Calculated properties

freestanding HfO₂ membrane with (010) faces and 6 cation layers, derived from the monoclinic P21/c polymorph, after adsorption of 2 H₂O per 26 Å² on each of the two surfaces by r2SCAN on r2SCAN+rVV10 geometries (remark: the same calculation in r2SCAN+rVV10 missed its lab check) => surface energy (mean of both faces, relative to the crystal and free H2O at 0 K) -0.2 J/m², energy change from the bare film (per H2O taken up, negative if favorable) -1.466 eV